Calculated properties

When a (10-11) slab of Ta2NbC3 [P-62m] (film 10.0 angstroms in thickness) is calculated with optB88-vdW, the work function is 4.98 eV.